Simulation summary

Q: What does DFT (r2SCAN) give for Ni<sub>4</sub>Y<sub>2</sub>As<sub>3</sub>P (P-4m2, tetragonal)?
A: The DOS at E<sub>F</sub> is 0.32 per eV per atom.

Task: estimate the DFT (r2SCAN) result for the Eu-Ga compound EuGa<sub>2</sub> (P6/mmm, hexagonal).
Answer: DOS at E<sub>F</sub> 0.95 per eV per atom

Q: What does DFT (r2SCAN) give for the Ag-Au-Zn compound AgAu<sub>4</sub>Zn<sub>3</sub> (I4/mmm, tetragonal)?
A: The DOS at E<sub>F</sub> is 0.23 per eV per atom.

Q: What does DFT (r2SCAN) give for Ti6FeGa2 (P-62m)?
A: The DOS at E<sub>F</sub> is 0.96 per eV per atom.

Q: What does DFT (r2SCAN) give for the Ta-Nb-Co compound Ta<sub>2</sub>Nb<sub>5</sub>Co<sub>6</sub> (R-3m, rhombohedral)?
A: The DOS at E<sub>F</sub> is 0.90 per eV per atom.

Task: estimate the r2SCAN+U result for NpAg<sub>3</sub>I<sub>2</sub>Br<sub>6</sub> (C2/m, monoclinic).
Answer: DOS at E<sub>F</sub> 0.48 per eV per atom

Q: What does DFT (r2SCAN) give for the La-Mg compound LaMg<sub>4</sub> (I4/m, tetragonal)?
A: The DOS at E<sub>F</sub> is 0.46 per eV per atom.

Q: What does DFT (r2SCAN) give for HfZr2N (Cmc21)?
A: The DOS at E<sub>F</sub> is 0.61 per eV per atom.

Q: What does DFT (r2SCAN) give for the Mg-Hf-Pt compound Mg<sub>3</sub>HfPt<sub>12</sub> (P4/mmm, tetragonal)?
A: The DOS at E<sub>F</sub> is 0.76 per eV per atom.

Q: What does DFT (r2SCAN) give for Sc<sub>2</sub>Ni<sub>4</sub>AlGe<sub>3</sub> (scandium nickel aluminum germanide) (P-4m2, tetragonal)?
A: The DOS at E<sub>F</sub> is 0.53 per eV per atom.

Q: What does DFT (r2SCAN) give for FeGeAsO (Pmc2<sub>1</sub>, orthorhombic)?
A: The DOS at E<sub>F</sub> is 0.041 per eV per atom.

Task: estimate the DFT (r2SCAN) result for the Hf-Ti-Ru compound HfTiRu (Amm2, orthorhombic).
Answer: DOS at E<sub>F</sub> 0.70 per eV per atom

Task: estimate the DFT (r2SCAN) result for BaAl<sub>3</sub>Si (barium aluminum silicide) (I4mm, tetragonal).
Answer: DOS at E<sub>F</sub> 0.31 per eV per atom

Q: What does DFT (r2SCAN) give for the La-Co-Ga compound La<sub>3</sub>CoGa<sub>10</sub> (Pmmm, orthorhombic)?
A: The DOS at E<sub>F</sub> is 0.33 per eV per atom.

Task: estimate the DFT (r2SCAN) result for AcCuO₃ (Pm3̄m, no. 221).
Answer: DOS at E<sub>F</sub> 0.067 per eV per atom

Task: estimate the DFT (r2SCAN) result for CsCl-type ZnMn.
Answer: DOS at E<sub>F</sub> 0.38 per eV per atom